Q: What does SevenNet-0 (machine-learned potential) give for GaAl$_{2}$As$_{3}$ in Pmn2$_{1}$?
A: The average volume per atom is 23.6 Å^3/atom.

Task: estimate the HSE06+D3 result for Ba$_{3}$Pb$_{5}$O$_{8}$ in I4mm.
Answer: average volume per atom 20.0 Å^3/atom

Q: What does AM05 give for La$_{2}$Ag$_{2}$O$_{5}$ in C2/m?
A: The average volume per atom is 15.1 Å^3/atom.

Q: What does r²SCAN give for BaCa3Mg4Bi8 in I4mm?
A: The average volume per atom is 31.3 Å^3/atom.

Q: What does HSE06+D3(BJ) give for Sb2Te2Se3 in C2/m?
A: The average volume per atom is 28.0 Å^3/atom.

Q: What does rigid-ion Morse (force field) give for Mg5ZnGe3O12 in P1?
A: The average volume per atom is 13.5 Å^3/atom.

Task: estimate the r²SCAN result for Mn$_{4}$AlC$_{2}$As in P-6m2 (remark: doubtful).
Answer: average volume per atom 11.4 Å^3/atom

Task: estimate the r2SCAN+SOC result for Nb3V3IrAu in R3.
Answer: average volume per atom 15.6 Å^3/atom